We ran DFT (r2SCAN) on LaIr3B2 (space group P6/mmm) and found that its temperature coefficient of resistivity at room temperature is 0.35 % per K, its ρ(77 K) is 11 μΩ cm, its resistivity of a 8 nm nanowire along the most favorable of the three axes at room temperature is 50 μΩ cm, its current-weighted electron mean free path at room temperature is 5.0 nm, its Drude lifetime τ_D at room temperature is 6.1 fs and its electronic part of the thermal conductivity at room temperature derived from the electrical resistivity via the W–F law is 14 W/m·K.